Compound  Space group  System  Method  Remark  Result
K1 Li1 O6 Ta2  Pmm2  -  DFT-PBEsol  doubtful  harmonic mean of the directional hole effective masses 1.632 m_0
Cl3 Cs1 Tl1  Fm-3m  -3% (001) biaxial strain  DFT-PBE  -  harmonic mean of the directional hole effective masses 0.509 m_0
zinc-blende BeS  F-43m  ε = -3% along [001], all other strain components zero  PBEsol+D3(BJ)-ATM  -  harmonic mean of the directional hole effective masses 0.432 m_0; elastic strain energy 6.562 meV per atom; uniaxial stress (+ tensile, − compressive) -5.119 GPa
Ga2 In2 S1 Se3  P3m1  -  DFT-r2SCAN  -  harmonic mean of the directional hole effective masses 0.261 m_0
Al1 O3 Sc1  R32  ε = +2% along [0001], all other strain components zero  DFT-PBEsol  doubtful  harmonic mean of the directional hole effective masses 1.742 m_0
Al1 Ga1 O3  Cm  -  DFT-PBEsol  -  harmonic mean of the directional hole effective masses 3.735 m_0
Al2 As4 B1 Ga1  P-42m  -  DFT (LDA)  -  harmonic mean of the directional hole effective masses 0.185 m_0
AsBiSe2Te  R3m  -  r2SCAN+D3(BJ)  -  harmonic mean of the directional hole effective masses 0.279 m_0
W2MoO9  Cmmm  +0.75% biaxial strain in the (001) plane  DFT-PBE  doubtful: the gap is so narrow that the bands may be inverted  harmonic mean of the directional hole effective masses 1.921 m_0
Al3 Ga1 In2 N6  Cm  -  DFT-PBEsol  doubtful  harmonic mean of the directional hole effective masses 0.602 m_0
Ge1 O6 Si2  C222  -  DFT-PBE  doubtful  harmonic mean of the directional hole effective masses 2.648 m_0
Ba1 O6 Sc2 Zr1  P4/mmm  -  DFT-r2SCAN  -  harmonic mean of the directional hole effective masses 1.014 m_0
Pb2HfTiO6  P4mm  -  SCAN  -  harmonic mean of the directional hole effective masses 0.524 m_0
Ge1 O6 Sn1 Zn2  R3  +1.5% (0001) biaxial strain  DFT-r2SCAN  -  harmonic mean of the directional hole effective masses 3.732 m_0
F4 Ni1 Rb1 Tl1  I4mm  -  LDA+U  -  harmonic mean of the directional hole effective masses 1.579 m_0; maximum local spin moment 1.774 Bohr magnetons
Bi1 Hf2 K1 O6  P4/mmm  -  DFT-PBE  doubtful  harmonic mean of the directional hole effective masses 1.741 m_0
O2 Si1  P6₃22  +2.4% (0001) biaxial strain, out-of-plane dimension fixed  DFT-PBEsol  doubtful  harmonic mean of the directional hole effective masses 1.656 m_0
Ba1 O6 Pb1 Zr2  P4mm  -  DFT-r2SCAN  doubtful  harmonic mean of the directional hole effective masses 1.772 m_0
Al6 As3 P1 Sb2  Pmm2  -  DFT (LDA)  doubtful  harmonic mean of the directional hole effective masses 0.262 m_0
Ga1 In1 O6 Zn3  R3m  +3.6% (0001) biaxial strain  DFT-PBE  -  harmonic mean of the directional hole effective masses 1.034 m_0
Al2 As6 Ga3 Sc1  P3m1  -  DFT-PBE  -  harmonic mean of the directional hole effective masses 0.239 m_0
Cu1 In1 O2  R-3m  using the CuRhO₂ cell parameters  vdW-DF-cx  doubtful  harmonic mean of the directional hole effective masses 1.746 m_0
InGa2Al2P5  Imm2  -  DFT-PBE  -  harmonic mean of the directional hole effective masses 0.409 m_0
ordered Sn₁.₅Ge₁.₅N₄  P-6  -  DFT-r2SCAN  doubtful  harmonic mean of the directional hole effective masses 1.732 m_0